First-principles data

Task: estimate the HISS result for a 2D sheet of Cl2Co2O3Te in P21/m (2 layers thick).
Answer: largest atomic spin magnetic moment 2.685 μB

Task: estimate the r²SCAN result for Zn_Ga (next to 1 In, 1 S and 2 Se) in a sheet of Ga3InSSe3 (1-in-12 replacement).
Answer: total spin moment ms of the cell 1 μB and largest atomic spin magnetic moment 0.139 μB

Task: estimate the LDA result for Zr2TiMnS6 (zirconium titanium manganese sulfide) in R3.
Answer: density of electronic states g(E) within roughly 0.4 eV on either side of the Fermi level 0.491 states/eV per atom, spin polarization near the Fermi level -19.09 % and largest atomic spin magnetic moment 3.999 μB

Q: What does TM give for Sb2Se3 in P21/c?
A: The average electron effective mass is 0.28 m₀.
Measurements on Sb2Se3 (Pnma) find an electron mass of 2.2 m_e.

Q: What does r2SCAN+D3(BJ) give for a 2D sheet of BiSbTe3 in R3m (1 monolayer) (remark: doubtful)?
A: The electron affinity is 4.2 eV.

Q: What does r²SCAN give for intermetallic Ti3Co2 in P4/mmm?
A: The computed VBM–CBM gap is 0.0 eV.

Task: estimate the HSE06 result for SSe4Sn5(100) in I4/mmm (thickness t = 4.2 Å).
Answer: valence band maximum below the vacuum level 5.2 eV

Task: estimate the r²SCAN result for Sb_Sn (next to 4 Ge) in Ge9SiSn2 in Cm (1-in-4 replacement).
Answer: computed energy separation between the highest filled and lowest empty states 0.000 eV